[DFT (PBEsol)] ZnMg5Hg4S4Te6 (space group Pm): average bond length from Zn to its 4 closest atoms = 2.631 Å, average bond length from Mg to its 4 closest atoms = 2.699 Å
[r2SCAN meta-GGA] CdZnHg3SeTe4 (space group Cm): average bond length from Zn to its 4 closest atoms = 2.663 Å, average bond length from Cd to its 4 closest atoms = 2.762 Å